DFT results

We ran LDA on Hg substituting for Ga in ZrCu2Ga [Fm-3m] (1 in 8) and found that its N(E) within ~0.4 eV of E_F is 0.293 states/eV per atom.
When Ba2AlTe4 [P21/m] is calculated with HSE06 (remark: doubtful), the N(E) within ~0.4 eV of E_F is 0.016 states/eV per atom.
We ran PBEsol on a neutral zirconium vacancy (next to 11 Zr) in YZr11 [P6/mmm] (36-atom cell) and found that its N(E) within ~0.4 eV of E_F is 1.275 states/eV per atom.
When NbMoCuAl3 [P63mc] is calculated with PBEsol, the N(E) within ~0.4 eV of E_F is 0.368 states/eV per atom and the mixing energy relative to Nb2CuAl3 and Mo2CuAl3 in the P63/mmc structure is -16.85 meV atom⁻¹.
When Ti4Co7Ge6 [Im-3m] is calculated with HSE12, the N(E) within ~0.4 eV of E_F is 0.594 states/eV per atom.
We ran PBEsol on a substitutional manganese impurity at the yttrium site in Y2BiO2 [I4/mmm] (1 in 10) and found that its N(E) within ~0.4 eV of E_F is 0.162 states/eV per atom, its degree of spin polarisation around E_F is -18.18 %, its total spin moment per cell is 3.975 μ_B and its maximum site-projected spin moment is 3.085 μ_B.
We ran r²SCAN+D3(BJ) on Se substituting for Te (site 2 of 4) in W3VS4Te4 [P3m1] (1 in 16) and found that its N(E) within ~0.4 eV of E_F is 0.147 states/eV per atom, its degree of spin polarisation around E_F is -29.25 %, its total spin moment per cell is 3.818 μ_B and its maximum site-projected spin moment is 0.988 μ_B.
When a substitutional thallium impurity at the indium site in Ti5In2Bi [I4/mmm] (1 in 8) is calculated with HSE06, the N(E) within ~0.4 eV of E_F is 0.584 states/eV per atom.
When a substitutional germanium impurity at the nickel site (site 1 of 3) in MgNi2O4 [C2/m] (1 in 8) is calculated with vdW-DF2 (remark: doubtful: the average over energy may be far from the value at the Fermi level itself, and can even change the other way), the N(E) within ~0.4 eV of E_F is 0.298 states/eV per atom.
We ran r²SCAN+SOC on a neutral C vacancy (next to 6 Nb) in VNbCSn [P-3m1] (32-atom cell) and found that its N(E) within ~0.4 eV of E_F is 0.591 states/eV per atom.
We ran HSE06 on a substitutional hydrogen impurity at the nitrogen site in rock-salt MnN (1 in 16) (remark: not the ground state) and found that its N(E) within ~0.4 eV of E_F is 0.198 states/eV per atom, its degree of spin polarisation around E_F is 82.65 %, its total spin moment per cell is 65.94 μ_B and its maximum site-projected spin moment is 4.137 μ_B.
When a substitutional oxygen impurity at the nitrogen site (next to 3 Ca and 3 Zr) in Ca4Zr3TaN8 [R-3m] (1 in 16) is calculated with r²SCAN+D3(BJ), the N(E) within ~0.4 eV of E_F is 0.166 states/eV per atom.
When V2MoSe6 [P-1] is calculated with rev-vdW-DF2, the N(E) within ~0.4 eV of E_F is 0.462 states/eV per atom.
When Sr6PtNi [P-31c] is calculated with BEEF-vdW, the N(E) within ~0.4 eV of E_F is 0.679 states/eV per atom.
When a neutral vanadium vacancy (site 4 of 5) in V12Pt3As [Pmmm] (32-atom cell) is calculated with r²SCAN+SOC, the N(E) within ~0.4 eV of E_F is 1.028 states/eV per atom.
When a neutral cobalt-on-scandium antisite defect in Sc2Co6B [Fm-3m] (36-atom cell) is calculated with r²SCAN+rVV10, the N(E) within ~0.4 eV of E_F is 0.722 states/eV per atom, the degree of spin polarisation around E_F is -74.22 %, the total spin moment per cell is 22.95 μ_B and the maximum site-projected spin moment is 2.102 μ_B.
We ran LDA on Ag2ZnAsS4 [I-4] (remark: doubtful: the cell's symmetry or starting geometry may have kept it from a lower structure) and found that its N(E) within ~0.4 eV of E_F is 0.304 states/eV per atom.
We ran PBEsol on a neutral hafnium vacancy (next to 1 N and 2 O) in Hf4NO [P-1] (36-atom cell) and found that its N(E) within ~0.4 eV of E_F is 0.535 states/eV per atom.
When Ir2Ga [P2/m] is calculated with r²SCAN+rVV10, the N(E) within ~0.4 eV of E_F is 0.512 states/eV per atom.
We ran HSE06 on Sc4Pd2AgIn [C2/m] and found that its N(E) within ~0.4 eV of E_F is 0.483 states/eV per atom.
When Zr3Nb3Au2 [R32] is calculated with N12-SX, the N(E) within ~0.4 eV of E_F is 0.432 states/eV per atom.
When YSc2InC [P4/mmm] is calculated with HSE06, the N(E) within ~0.4 eV of E_F is 0.146 states/eV per atom, the Voigt–Reuss–Hill shear modulus is 83.66 GPa, the E_VRH is 195.1 GPa, the C11 is 208.0 GPa, the C12 is 54.67 GPa and the C13 is 32.78 GPa.
When Ta2NbWC3 [R3m] is calculated with r²SCAN+SOC, the N(E) within ~0.4 eV of E_F is 0.349 states/eV per atom.
When TaNb3Zn12 [P-6m2] is calculated with PBEsol, the N(E) within ~0.4 eV of E_F is 0.549 states/eV per atom and the ω_max(Γ) of the simulation cell is 234.8 cm-1.